At the DFT-r2SCAN level, PuGa<sub>2</sub> (space group P6/mmm, no. 191) shows a states at the Fermi level of 0.75 per eV per atom. According to DFT-r2SCAN, HfPtAu (space group P4/mmm, no. 123) has an electrons per atom (filled shells, Hf 5d) of 3.0, a band centre from the Fermi level (filled shells, Hf 5d) of -3.27 eV, an electrons per atom (filled shells, Pt 5d) of 9.0, a band centre from the Fermi level (filled shells, Pt 5d) of -3.25 eV, an electrons per atom (filled shells, Au 5d) of 9.5 and a band centre from the Fermi level (filled shells, Au 5d) of -5.48 eV.